r²SCAN+rVV10 gives TiSnO₃ (space group P2₁/m) an a-axis lattice constant of 6.153 Å, a lattice parameter b of 3.657 Å, a length of lattice vector c of 6.696 Å, a D_calc of 5.075 g/cm³, a mean distance to the closest neighbouring atom of 1.888 Å and a lattice angle β of the conventional cell of 111.3 °.
optB88-vdW gives Al₂LaMg (space group P4/mmm) a minimum optical phonon frequency ω_min at the Γ point (imaginary modes negative) of 92.03 cm⁻¹.
SCAN predicts that Zr2MoTiSi4 (space group Pm) has a density of states within about 0.2 eV of the Fermi energy of 0.483 states/eV per atom.
PBEsol gives BaNaSF (space group P4/nmm) an electron band mass of 0.37 m₀.
r2SCAN predicts that Al₂ZnNiSr (space group I4mm) (at the lattice parameters of SrPtZnAl₂) has a mean distance to the closest neighbouring atom of 2.639 Å and an avg. NN distance at the Ni site (5 neighbors) of 2.481 Å.
EAM (force field) gives AlNi₅ (space group Cmmm) an atomic volume of 11.6 A^3/atom.
SevenNet-l3i5 (machine-learned potential) gives Ta4Nb2C3 (space group P31m) a c44 of 81.94 GPa, a Poisson's ratio (Voigt–Reuss–Hill average) of 0.333, a longitudinal sound speed in the polycrystalline material of 5.477 km s⁻¹, a transverse elastic wave velocity in the polycrystal of 2.741 km s⁻¹ and a θD^el of 378.6 K.
r2SCAN predicts that Ba3Ca4O7 (space group Immm) has an atomic volume of 17.2 A^3/atom.